Computed values

When SnGeSiO₆ in P2 is calculated with MACE-MPA-0 (machine-learned potential), the lowest optical phonon at the zone centre (negative if imaginary) is -97.53 cm⁻¹.
We ran PBE on lanthanum niobate in P-4m2 and found that its lowest optical phonon at the zone centre (negative if imaginary) is -233.6 cm⁻¹.
When CdHgSeTe in R3m (+3% biaxial strain in the (0001) plane) is calculated with PBE+D3(BJ), the lowest optical phonon at the zone centre (negative if imaginary) is 22.06 cm⁻¹.
We ran PBEsol on AlBN₂ in P3m1 (-2% biaxial strain in the (0001) plane) and found that its lowest optical phonon at the zone centre (negative if imaginary) is 146.8 cm⁻¹.
When Cd4SeTe3 in P3m1 is calculated with Stillinger-Weber (force field), the lowest optical phonon at the zone centre (negative if imaginary) is 37.76 cm⁻¹.
When CsAu₃O₂ in P-3m1 is calculated with PET-MAD-S 1.6 (machine-learned potential) (remark: doubtful: it relaxed to a cell whose proportions differ from the given one's by over 8%), the lowest optical phonon at the zone centre (negative if imaginary) is 31.96 cm⁻¹.
When SrCaAsBr in Pmm2 (on the lattice of SrCaAsI) is calculated with PET-OMat-S (machine-learned potential), the lowest optical phonon at the zone centre (negative if imaginary) is 47.43 cm⁻¹.
We ran PBEsol on Sn₃Bi₂ in P-3m1 (on the lattice of Pb3Bi2) and found that its lowest optical phonon at the zone centre (negative if imaginary) is 34.91 cm⁻¹.
When TlScTe₂ in P4/mmm is calculated with PBE, the lowest optical phonon at the zone centre (negative if imaginary) is -132.9 cm⁻¹.
We ran LDA on zinc-blende gallium arsenide in F-43m (+4.5% uniaxial strain along [110], other dimensions held) and found that its lowest optical phonon at the zone centre (negative if imaginary) is 249.2 cm⁻¹.
When GaAlP₂ in P-4m2 is calculated with PBE, the lowest optical phonon at the zone centre (negative if imaginary) is 122.8 cm⁻¹, the mean electronic relative permittivity is 9.336 and the long-wavelength refractive index (mean over directions) is 3.055.
When a 2D sheet of BiSbBr₆ is calculated with LDA, the lowest optical phonon at the zone centre (negative if imaginary) is 28.64 cm⁻¹.
We ran LDA on GeSi₅N₈ in I-4 and found that its lowest optical phonon at the zone centre (negative if imaginary) is 222.4 cm⁻¹, its mean electronic relative permittivity is 4.813, its long-wavelength refractive index (mean over directions) is 2.194 and its birefringence (extraordinary less ordinary index) is 0.000.
We ran LDA on Sc₃LaC in Pm-3m and found that its lowest optical phonon at the zone centre (negative if imaginary) is 86.28 cm⁻¹.
When half-Heusler MnPtSn in F-43m is calculated with PBEsol, the lowest optical phonon at the zone centre (negative if imaginary) is 168.7 cm⁻¹.
When Hg₆ZnS₇ in I-4m2 is calculated with MACE-MPA-0 (machine-learned potential), the lowest optical phonon at the zone centre (negative if imaginary) is 18.77 cm⁻¹.
When In2GaAlO6 in P-6m2 is calculated with MACE-MPA-0+D3(BJ) (machine-learned potential), the lowest optical phonon at the zone centre (negative if imaginary) is 87.37 cm⁻¹.
We ran PET-OMAD-S (machine-learned potential) on a 2D sheet of SnGeSe₄ (-1.2% biaxial strain in its plane) and found that its lowest optical phonon at the zone centre (negative if imaginary) is 63.33 cm⁻¹.
When TiSSe in P3m1 is calculated with optB88-vdW, the lowest optical phonon at the zone centre (negative if imaginary) is 123.6 cm⁻¹.
We ran PBE on Ge₃As₄ in P6₃/m and found that its lowest optical phonon at the zone centre (negative if imaginary) is -106.5 cm⁻¹.
When CoAl₂ in P-3m1 (at 2 GPa) is calculated with PBEsol, the lowest optical phonon at the zone centre (negative if imaginary) is 177.6 cm⁻¹.
When GeSi₄C₅ in I-4m2 is calculated with PET-OMat-S (machine-learned potential), the lowest optical phonon at the zone centre (negative if imaginary) is 179.8 cm⁻¹.
When SnGeO₂ in P4/nmm (+1% uniaxial strain along [110]) is calculated with rev-vdW-DF2, the lowest optical phonon at the zone centre (negative if imaginary) is -36.21 cm⁻¹.
We ran PET-OMAD-S (machine-learned potential) on Cd2HgTe3 in I-4m2 and found that its lowest optical phonon at the zone centre (negative if imaginary) is 21.34 cm⁻¹.
When a 2D sheet of tungsten diselenide is calculated with PET-MAD-S 1.6 (machine-learned potential), the lowest optical phonon at the zone centre (negative if imaginary) is 161.8 cm⁻¹.
We ran PBE on LaCu₂ in P6/mmm (at 3 GPa) and found that its lowest optical phonon at the zone centre (negative if imaginary) is 118.2 cm⁻¹.
When Cr₃TaCN₃ in P3m1 (-1.6% uniaxial strain along [0001]) is calculated with PBEsol, the lowest optical phonon at the zone centre (negative if imaginary) is 152.0 cm⁻¹.
We ran PBE+D3(BJ) on AlS in P63mc and found that its lowest optical phonon at the zone centre (negative if imaginary) is 19.15 cm⁻¹, its mean electronic relative permittivity is 5.999, its long-wavelength refractive index (mean over directions) is 2.449 and its birefringence (extraordinary less ordinary index) is -0.342.
When BaAg₂ZrTe₄ in Cmm2 is calculated with PBE, the lowest optical phonon at the zone centre (negative if imaginary) is 23.26 cm⁻¹, the mean electronic relative permittivity is 7.641 and the long-wavelength refractive index (mean over directions) is 2.764.
We ran PET-MAD-S 1.6 (machine-learned potential) on ZB indium phosphide (+1.2% shear strain between [110] and [001]) and found that its lowest optical phonon at the zone centre (negative if imaginary) is 290.2 cm⁻¹.
We ran MACE-MPA-0 (machine-learned potential) on HfZrGeSiSe₈ in I-4 and found that its lowest optical phonon at the zone centre (negative if imaginary) is 47.55 cm⁻¹.
We ran LDA on Ga₂TeSe in R3m (+2% biaxial strain in the (0001) plane) and found that its lowest optical phonon at the zone centre (negative if imaginary) is 49.65 cm⁻¹.